Computed values

| Compound | Symmetry | Functional | ΔH_f [eV/atom] |
|---|---|---|---|
| La7Os4C9 | #12 | r2SCAN | -0.40 |